{"compound": "TiSi2", "space_group": "Fddd", "system": "vacancy-mediated migration of Li, on the Si sublattice, in a pair with one Si vacancy, cell setting with a < b < c", "method": "r²SCAN", "remark": "this method missed its lab check", "activation energy of diffusion at a fixed vacancy concentration [eV]": 0.63}